Calculated properties

Task: estimate the r2SCAN+rVV10 result for a (021)-oriented GeI3 surface (Pnma).
Answer: surface formation energy 0.13 J/m^2

Q: What does r2SCAN+rVV10 give for the (01-15) surface of ZnInAsTe (R3m) (remark: may be polar)?
A: The surface formation energy is 0.75 J/m^2.

Q: What does DFT (r2SCAN) give for a (001)-oriented Ta4MoFe surface (P4/mmm)?
A: The surface formation energy is 2.91 J/m^2.

Q: What does DFT (r2SCAN) give for a (210)-oriented antiperovskite Na3OBr surface?
A: The surface formation energy is 0.60 J/m^2.

Task: estimate the r2SCAN+rVV10 result for the (130) surface of CdAsP (C2).
Answer: surface formation energy 0.72 J/m^2

Task: estimate the DFT (r2SCAN) result for the (001) surface of Li2CaGeO4 (I-42m).
Answer: surface formation energy 0.94 J/m^2

Q: What does DFT (r2SCAN) give for the (01-15) surface of Sc3MgCo8 (R3m)?
A: The surface formation energy is 2.06 J/m^2.

Task: estimate the DFT (r2SCAN) result for a (100)-oriented sodalite-type Ca4Al6O13 surface.
Answer: surface formation energy 1.68 J/m^2

Q: What does DFT (r2SCAN) give for the (112) surface of MnNiSi (Pnma)?
A: The surface formation energy is 1.86 J/m^2.

Task: estimate the DFT (r2SCAN) result for a (101)-oriented Cu5S4 surface (I-42m).
Answer: surface formation energy 0.59 J/m^2

Task: estimate the DFT (r2SCAN) result for a (10-12)-oriented CaCuP surface (P6_3/mmc).
Answer: surface formation energy 1.00 J/m^2

Task: estimate the DFT (r2SCAN) result for the (010) surface of Y3Cu9Al2 (Immm).
Answer: surface formation energy 1.42 J/m^2

Task: estimate the DFT (r2SCAN) result for a (111)-oriented BaBS3 surface (P2_1/c).
Answer: surface formation energy 0.33 J/m^2

Q: What does DFT (r2SCAN) give for the (001) surface of Mo3Si4 (I4/mmm)?
A: The surface formation energy is 1.54 J/m^2.

Task: estimate the DFT (r2SCAN) result for the (10-2) surface of SrLaNiRuO6 (Pc) (remark: may be polar).
Answer: surface formation energy 1.37 J/m^2

Q: What does DFT (r2SCAN) give for a (100)-oriented Ti3Mo2Si3 surface (Amm2)?
A: The surface formation energy is 1.95 J/m^2.

Task: estimate the DFT (r2SCAN) result for the (210) surface of LiZnP (F-43m).
Answer: surface formation energy 0.54 J/m^2

Q: What does DFT (r2SCAN) give for a (10-11)-oriented CaSiTeO6 surface (P312) (remark: may be polar)?
A: The surface formation energy is 1.21 J/m^2.

Q: What does DFT (r2SCAN) give for a (110)-oriented Lu4CoGe8 surface (Pmm2) (without spin polarization)?
A: The surface formation energy is 1.21 J/m^2.

Task: estimate the DFT (PBEsol) result for a (10-12)-oriented Hf5Ge3 surface (P6_3/mcm).
Answer: surface formation energy 1.97 J/m^2

Q: What does DFT (PBEsol) give for a (114)-oriented CuAuSn surface (I4/mmm)?
A: The surface formation energy is 0.96 J/m^2.

Task: estimate the DFT (r2SCAN) result for a (001)-oriented BaMn2Ge2 surface (I4/mmm).
Answer: surface formation energy 0.83 J/m^2

Task: estimate the DFT (r2SCAN) result for the (100) surface of V6Mo5Al (Immm).
Answer: surface formation energy 2.76 J/m^2

Q: What does DFT (r2SCAN) give for a (110)-oriented Fe2Co3Al surface (Cmmm)?
A: The surface formation energy is 2.81 J/m^2.

Task: estimate the DFT (r2SCAN) result for a (100)-oriented normal spinel MgAl2O4 surface.
Answer: surface formation energy 1.41 J/m^2
Experimentally, MgAl2O4 (spinel, Fd-3m) has a mean surface energy of 1.8 J/m² (surface enthalpy, derived indirectly, oxide melt solution calorimetry).

Q: What does DFT (r2SCAN) give for a (011)-oriented Sr3Ga2O6 surface (P2_1/c) (remark: perhaps lowered by a distortion)?
A: The surface formation energy is 0.84 J/m^2.

Q: What does r2SCAN+rVV10 give for a (100)-oriented TiTe3 surface (P2_1/m)?
A: The surface formation energy is 0.26 J/m^2.

Task: estimate the DFT (r2SCAN) result for a (120)-oriented Cs3AuPb4 surface (Pmmn) (remark: perhaps lowered by a distortion).
Answer: surface formation energy 0.20 J/m^2

Q: What does DFT (r2SCAN) give for a (11-20)-oriented ScAl2CON surface (R3m)?
A: The surface formation energy is 2.27 J/m^2.

Q: What does r2SCAN+rVV10 give for a (10-1)-oriented AsS2 surface (P2_1)?
A: The surface formation energy is 0.21 J/m^2.

Q: What does r2SCAN+U give for a (100)-oriented SrV2O6 surface (Pnma)?
A: The surface formation energy is 0.60 J/m^2.

Q: What does DFT (r2SCAN) give for a (105)-oriented Hf3GeO8 surface (I-42m)?
A: The surface formation energy is 1.66 J/m^2.